First-principles data

With r2SCAN+rVV10, we obtain for a shorted capacitor of polar (Pca21) HfO2 (001) between W(110) electrodes (8 cation planes thick, bcc W strained to fit the film, abrupt single-domain model, polarization counted from cubic fluorite, with 1/2 N added for each outermost cation at its top interface, polarized away from the top interface, at the interface that the polarization points away from) (remark: not checked against measurements) a number of contacts per unit area between film Hf and electrode W atoms of 26.7 per nm², a length of the shortest contact between hafnium in the film and tungsten in the electrode of 2.98 Å and an average Hf(film)–W(electrode) contact distance of 3.54 Å.